Calculated properties

When the surface reaction Ti(NH3)Br(ads) → Ti(HBr)(NH2)(ads) on TiN(100) with N/Ti termination is calculated with harmonic transition-state theory on rev-vdW-DF2 (remark: this method missed its lab check on barriers; a lower path, on which other bonds change too, may exist), the decadic logarithm of the forward rate coefficient in s⁻¹ at 200 °C is -11.0, the decadic logarithm of the forward rate coefficient in s⁻¹ at 300 °C is -6.9, the decadic logarithm of the forward rate coefficient in s⁻¹ at 400 °C is -4.0 and the common logarithm of the rate constant of the back reaction in s⁻¹ at 300 °C is 4.4.
We ran harmonic transition-state theory on RPBE//rev-vdW-DF2 on Mo(NH3)Cl2* → Mo(NH2)Cl2* + H* on the Mo/N-terminated β-Mo2N(001) surface (remark: a much lower path may exist) and found that its decadic logarithm of the forward rate coefficient in s⁻¹ at 200 °C is -2.1, its decadic logarithm of the forward rate coefficient in s⁻¹ at 300 °C is 0.4, its decadic logarithm of the forward rate coefficient in s⁻¹ at 400 °C is 2.2 and its log10 of the reverse reaction rate per site in s⁻¹ at unit coverages and 300 °C is -1.5.
When the reaction SiH2Cl2* → SiHCl2* + H* on Ni/Si-terminated NiSi(111) precovered with 1.9 acac per nm² (1.54 nm² cell, acac: acetylacetonate) is calculated with harmonic transition-state theory on r2SCAN+rVV10//rev-vdW-DF2 (remark: the same calculation in rev-vdW-DF2 missed its lab check on clean surfaces' barriers), the decadic logarithm of the forward rate coefficient in s⁻¹ at 200 °C is 13.0, the decadic logarithm of the forward rate coefficient in s⁻¹ at 300 °C is 13.0, the decadic logarithm of the forward rate coefficient in s⁻¹ at 400 °C is 13.0, the log10 of the reverse reaction rate per site in s⁻¹ at unit coverages and 300 °C is 3.9 and the common logarithm of the reaction probability per surface collision from the gas phase at 300 °C, layer blocking not included is 0.0.
When Ti(cyclo[CCHCHCHCH])* → Ti* + cyclo[CCHCHCHCH]* on Al-terminated Al3Ti(110) is calculated with harmonic transition-state theory on r2SCAN+rVV10//rev-vdW-DF2 (remark: the same calculation in rev-vdW-DF2 missed its lab check on barriers), the decadic logarithm of the forward rate coefficient in s⁻¹ at 200 °C is -8.7, the decadic logarithm of the forward rate coefficient in s⁻¹ at 300 °C is -4.8, the decadic logarithm of the forward rate coefficient in s⁻¹ at 400 °C is -2.1 and the log10 of the reverse reaction rate per site in s⁻¹ at unit coverages and 300 °C is 11.4.
When *HCOOH → *HCOO + *H on Mo(110) predosed with oxygen to 10.7 atoms nm⁻² (cell cross-section 1.12 nm^2) is calculated with harmonic transition-state theory on RPBE//rev-vdW-DF2 (remark: the layer rearranges into a lower form than its reference; the layer has a lower arrangement that the search missed; counts from the reactant's rearranged layer; the top may be too high, as its layer is in a higher form than the reactant's), the decadic logarithm of the forward rate coefficient in s⁻¹ at 200 °C is 3.3, the decadic logarithm of the forward rate coefficient in s⁻¹ at 300 °C is 5.0, the decadic logarithm of the forward rate coefficient in s⁻¹ at 400 °C is 6.2 and the log10 of the reverse reaction rate per site in s⁻¹ at unit coverages and 300 °C is -4.4.
When Sc(CH3CH(CH2)CH3)Cl2* + H* → ScCl2* + CH3CH(CH3)CH3* on the Al/Sc-terminated Al3Sc(111) surface is calculated with harmonic transition-state theory on RPBE//rev-vdW-DF2 (remark: the saddle is only one stage's, and another may be higher; DFT didn't follow the whole path), the log10 of the forward reaction rate per site in s⁻¹ at unit coverages and 200 °C is 5.2, the log10 of the forward reaction rate per site in s⁻¹ at unit coverages and 300 °C is 6.6, the log10 of the forward reaction rate per site in s⁻¹ at unit coverages and 400 °C is 7.6 and the log10 of the reverse reaction rate per site in s⁻¹ at unit coverages and 300 °C is 3.3.
We ran harmonic transition-state theory on optB88-vdW//rev-vdW-DF2 on the reaction SiOCH(CH2N(CH3)2)(CH3)* → dmap* + Si* on Si-terminated NiSi2(111) (dmap: 1-dimethylamino-2-propoxide) (remark: the same calculation in rev-vdW-DF2 missed its lab check on barriers; no saddle was found on the path) and found that its decadic logarithm of the forward rate coefficient in s⁻¹ at 200 °C is 12.4, its decadic logarithm of the forward rate coefficient in s⁻¹ at 300 °C is 12.6, its decadic logarithm of the forward rate coefficient in s⁻¹ at 400 °C is 12.8 and its log10 of the reverse reaction rate per site in s⁻¹ at unit coverages and 300 °C is 7.2.
We ran harmonic transition-state theory on RPBE//rev-vdW-DF2 on the dissociation of adsorbed O2 into 2 O adatoms on Ru(0001) at a Cp coverage of 1.9 nm⁻² (cell cross-section 1.59 nm^2) (remark: an adsorbed state may be short-lived; the saddle is mainly another motion than the bond's breaking) and found that its decadic logarithm of the forward rate coefficient in s⁻¹ at 200 °C is 10.6, its decadic logarithm of the forward rate coefficient in s⁻¹ at 300 °C is 10.9 and its decadic logarithm of the forward rate coefficient in s⁻¹ at 400 °C is 11.2.
We ran harmonic transition-state theory on optB88-vdW//rev-vdW-DF2 on the formation of Al(N(CH3)2)2* and Cl* from Al(N(CH3)2)2Cl* on the RuAl(100) slab terminated by Al atoms (remark: the same calculation in rev-vdW-DF2 missed its lab check on barriers) and found that its decadic logarithm of the forward rate coefficient in s⁻¹ at 200 °C is 5.9, its decadic logarithm of the forward rate coefficient in s⁻¹ at 300 °C is 7.2, its decadic logarithm of the forward rate coefficient in s⁻¹ at 400 °C is 8.1, its log10 of the reverse reaction rate per site in s⁻¹ at unit coverages and 300 °C is 10.9 and its log10 of the probability of reaction per surface impingement from the gas at 300 °C is 0.0.
When the reaction NH2N* → NHN* + H* on W(110) is calculated with harmonic transition-state theory on rev-vdW-DF2 (remark: this method missed its lab check on barriers), the decadic logarithm of the forward rate coefficient in s⁻¹ at 200 °C is 3.2, the decadic logarithm of the forward rate coefficient in s⁻¹ at 300 °C is 5.0, the decadic logarithm of the forward rate coefficient in s⁻¹ at 400 °C is 6.3 and the log10 of the reverse reaction rate per site in s⁻¹ at unit coverages and 300 °C is -2.1.
We ran harmonic transition-state theory on RPBE//rev-vdW-DF2 on the reaction Ir(hfac)(CO)2* + O* → Ir(CO)2* + CF3C(O)2CHC(CF3)O* on Ir(211) (hfac: hexafluoroacetylacetonate) (remark: the path may rise further; only an estimate, as no saddle converged) and found that its log10 of the forward reaction rate per site in s⁻¹ at unit coverages and 200 °C is -3.4, its log10 of the forward reaction rate per site in s⁻¹ at unit coverages and 300 °C is -0.4, its log10 of the forward reaction rate per site in s⁻¹ at unit coverages and 400 °C is 1.8 and its log10 of the reverse reaction rate per site in s⁻¹ at unit coverages and 300 °C is 1.3.
We ran harmonic transition-state theory on RPBE//rev-vdW-DF2 on the formation of surface-bound Al(Me-amd) and N(CH3)2 species from adsorbed Al(N(CH3)2)(Me-amd) on the Al/Ni-terminated NiAl(110) facet (Me-amd: N,N'-dimethylacetamidinate) and found that its decadic logarithm of the forward rate coefficient in s⁻¹ at 200 °C is 4.5, its decadic logarithm of the forward rate coefficient in s⁻¹ at 300 °C is 6.1, its decadic logarithm of the forward rate coefficient in s⁻¹ at 400 °C is 7.2 and its log10 of the reverse reaction rate per site in s⁻¹ at unit coverages and 300 °C is 11.3.
When the reaction CH3N(CH2)CH2* → CH3N(CH)CH2* + H* on Al/Rh-terminated RhAl(110) is calculated with harmonic transition-state theory on rev-vdW-DF2 (remark: this method missed its lab check on barriers), the decadic logarithm of the forward rate coefficient in s⁻¹ at 200 °C is 5.2, the decadic logarithm of the forward rate coefficient in s⁻¹ at 300 °C is 6.6, the decadic logarithm of the forward rate coefficient in s⁻¹ at 400 °C is 7.5 and the log10 of the reverse reaction rate per site in s⁻¹ at unit coverages and 300 °C is 5.0.
We ran harmonic transition-state theory on optB88-vdW//rev-vdW-DF2 on the reaction Al(C2H5)2(Cp)* → Al(C2H5)2* + (Cp)* on Al/Ir-terminated IrAl(110) (remark: the same calculation in rev-vdW-DF2 missed its lab check on barriers) and found that its decadic logarithm of the forward rate coefficient in s⁻¹ at 200 °C is 8.7, its decadic logarithm of the forward rate coefficient in s⁻¹ at 300 °C is 9.9, its decadic logarithm of the forward rate coefficient in s⁻¹ at 400 °C is 10.7, its log10 of the reverse reaction rate per site in s⁻¹ at unit coverages and 300 °C is 9.9 and its log10 of the probability of reaction per surface impingement from the gas at 300 °C is 0.0.
We ran harmonic transition-state theory on RPBE//rev-vdW-DF2 on the CH2NH2(a) → CHNH2(a) + H(a) step on the C49-TiSi2(021) slab terminated by Si (bulk cell with a < c < b) and found that its decadic logarithm of the forward rate coefficient in s⁻¹ at 200 °C is -1.0, its decadic logarithm of the forward rate coefficient in s⁻¹ at 300 °C is 1.5, its decadic logarithm of the forward rate coefficient in s⁻¹ at 400 °C is 3.2 and its log10 of the reverse reaction rate per site in s⁻¹ at unit coverages and 300 °C is 5.6.
When SiBrCl2(a) → SiBrCl(a) + Cl(a) on the Si-terminated (112) face of the tetragonal polymorph of WSi2 is calculated with harmonic transition-state theory on optB88-vdW//rev-vdW-DF2 (remark: the same calculation in rev-vdW-DF2 missed its lab check on barriers), the decadic logarithm of the forward rate coefficient in s⁻¹ at 200 °C is 9.3, the decadic logarithm of the forward rate coefficient in s⁻¹ at 300 °C is 9.8, the decadic logarithm of the forward rate coefficient in s⁻¹ at 400 °C is 10.2 and the log10 of the reverse reaction rate per site in s⁻¹ at unit coverages and 300 °C is 6.6.
When the dissociation of adsorbed CH2C to adsorbed CH2 and C on the Si termination of IrSi(011) (cell with b < a < c) is calculated with harmonic transition-state theory on rev-vdW-DF2 (remark: this method missed its lab check on barriers; the barrier may be too low, as DFT didn't follow the whole path), the decadic logarithm of the forward rate coefficient in s⁻¹ at 200 °C is -7.6, the decadic logarithm of the forward rate coefficient in s⁻¹ at 300 °C is -4.0, the decadic logarithm of the forward rate coefficient in s⁻¹ at 400 °C is -1.4 and the log10 of the reverse reaction rate per site in s⁻¹ at unit coverages and 300 °C is 5.5.
We ran harmonic transition-state theory on rev-vdW-DF2 on Ta(HBr)(NH)Br3* → Ta(NH)Br3* + HBr* on the N-terminated ε-TaN(10-11) surface (remark: this method missed its lab check on barriers) and found that its decadic logarithm of the forward rate coefficient in s⁻¹ at 200 °C is 11.2, its decadic logarithm of the forward rate coefficient in s⁻¹ at 300 °C is 11.4, its decadic logarithm of the forward rate coefficient in s⁻¹ at 400 °C is 11.5 and its log10 of the reverse reaction rate per site in s⁻¹ at unit coverages and 300 °C is 2.5.
We ran harmonic transition-state theory on r2SCAN+rVV10//rev-vdW-DF2 on decomposition of surface-bound Mo(C6H6) to Mo* and C6H6* on Si-terminated Mo3Si (110) (remark: the same calculation in rev-vdW-DF2 missed its lab check on barriers; a much lower path may exist; DFT didn't follow the whole path) and found that its decadic logarithm of the forward rate coefficient in s⁻¹ at 200 °C is -16.2, its decadic logarithm of the forward rate coefficient in s⁻¹ at 300 °C is -11.4, its decadic logarithm of the forward rate coefficient in s⁻¹ at 400 °C is -8.0 and its log10 of the reverse reaction rate per site in s⁻¹ at unit coverages and 300 °C is 4.4.
When the reaction Ti(CH3CH(CH3)O)3* → Ti(CH3CH(CH3)O)2* + CH3CH(CH3)O* on Al-terminated γ-TiAl(110) is calculated with harmonic transition-state theory on RPBE//rev-vdW-DF2 (remark: may include the slab's own magnetism; the program warned about an electronic state), the decadic logarithm of the forward rate coefficient in s⁻¹ at 200 °C is 2.3, the decadic logarithm of the forward rate coefficient in s⁻¹ at 300 °C is 4.0, the decadic logarithm of the forward rate coefficient in s⁻¹ at 400 °C is 5.2 and the log10 of the reverse reaction rate per site in s⁻¹ at unit coverages and 300 °C is 8.2.
We ran harmonic transition-state theory on RPBE//rev-vdW-DF2 on cyclo[CCHCHCHCHCH]* → CHCHCHCHCHC* on Ni(111) and found that its decadic logarithm of the forward rate coefficient in s⁻¹ at 200 °C is 5.8, its decadic logarithm of the forward rate coefficient in s⁻¹ at 300 °C is 7.0, its decadic logarithm of the forward rate coefficient in s⁻¹ at 400 °C is 7.9 and its common logarithm of the rate constant of the back reaction in s⁻¹ at 300 °C is 8.8.
We ran harmonic transition-state theory on RPBE//rev-vdW-DF2 on the reaction SiCl3CH3* → SiCl2CH3* + Cl* on Si-terminated hexagonal MoSi2(10-11) (remark: the reactant is unbound in this method, so this means little) and found that its decadic logarithm of the forward rate coefficient in s⁻¹ at 200 °C is -0.2, its decadic logarithm of the forward rate coefficient in s⁻¹ at 300 °C is 1.9 and its decadic logarithm of the forward rate coefficient in s⁻¹ at 400 °C is 3.4.
When *CH3C(CH2)CH3 → *CH3C(CH)CH3 + *H on TaSi2(10-12) (Si-terminated) is calculated with harmonic transition-state theory on r2SCAN+rVV10//rev-vdW-DF2 (remark: the same calculation in rev-vdW-DF2 missed its lab check on barriers), the decadic logarithm of the forward rate coefficient in s⁻¹ at 200 °C is 5.5, the decadic logarithm of the forward rate coefficient in s⁻¹ at 300 °C is 6.8, the decadic logarithm of the forward rate coefficient in s⁻¹ at 400 °C is 7.8, the log10 of the reverse reaction rate per site in s⁻¹ at unit coverages and 300 °C is 3.8 and the log10 of the probability of reaction per surface impingement from the gas at 300 °C is -1.7.
When the loss of one H atom from adsorbed CH3CH(CH2)NC(CH3)N to the Al/Co-terminated CoAl(110) surface, leaving CH3C(N)NCH(CH2)CH2* and H* is calculated with harmonic transition-state theory on optB88-vdW//rev-vdW-DF2 (remark: the same calculation in rev-vdW-DF2 missed its lab check on barriers), the decadic logarithm of the forward rate coefficient in s⁻¹ at 200 °C is 2.2, the decadic logarithm of the forward rate coefficient in s⁻¹ at 300 °C is 4.1, the decadic logarithm of the forward rate coefficient in s⁻¹ at 400 °C is 5.4 and the log10 of the reverse reaction rate per site in s⁻¹ at unit coverages and 300 °C is 3.7.